We ran DFT (r2SCAN) on a neutral Cd interstitial in Sc6CdIn [P-6m2] (24-atom cell, from the pure elements) (remark: doubtful: it includes the strain energy of another functional's geometry) and found that its formation enthalpy is 2.34 eV.

When a neutral H interstitial in W2S3Se [P3m1] (24-atom cell, from the pure elements) is calculated with DFT (LDA) (remark: doubtful: it includes the strain energy of another functional's geometry), the formation enthalpy is 0.93 eV.

We ran rSCAN on a neutral Pb antisite on the S site in SnPb3SSe2Te [Pmmm, No. 47] (32-atom cell, μi = μi(pure element)) (remark: doubtful: it includes the strain energy of another functional's geometry) and found that its formation enthalpy is 3.07 eV.

We ran SevenNet-l3i5 (machine-learned potential) on a neutral Ge antisite on the Sn site in SnGeSiN4 [P2_1/m, No. 11] (28-atom cell, μi = μi(pure element)) and found that its formation enthalpy is -0.80 eV.